formula	space group	case	theory	remark	relaxed ΔW_sep per Fe atom (bulk-to-surface E_seg, negative if embrittling) [eV]	relative change in relaxed cleavage energy compared with the pristine crystal [%]
Ru	#194	brittle cleavage along a (0001) sheet of Fe solutes occupying Ru lattice sites, 1 Fe per 4 primitive in-plane unit cells (planar density 3.95 × 10¹⁴ cm⁻²), electrically neutral cell, fracture plane between layers initially 2.13 Å apart	RPBE on rescaled r2SCAN geometries	the same calculation in r2SCAN missed its lab check	-0.30	-3.8